{"formula": "SiO2", "sg": "P3121", "case": "α-quartz structure, in tension along [10-1-1], other stresses relaxed", "xc": "r²SCAN", "remark": "the indices depend on the axes' setting, which may be turned 180° about c from the usual one", "bond distance r_Si–O (bond with the largest elongation, ε_tensile = 0%) [angstrom]": 1.613, "bond distance r_Si–O (bond with the largest elongation, ε_tensile = 1%) [angstrom]": 1.615, "bond distance r_Si–O (bond with the largest elongation, ε_tensile = 2.5%) [angstrom]": 1.618, "bond distance r_Si–O (bond with the largest elongation, ε_tensile = 3.8%) [angstrom]": 1.621, "bond distance r_Si–O (bond with the largest elongation, ε_tensile = 4.4%) [angstrom]": 1.622, "bond distance r_Si–O (bond with the largest elongation, ε_tensile = 4.7%) [angstrom]": 1.622}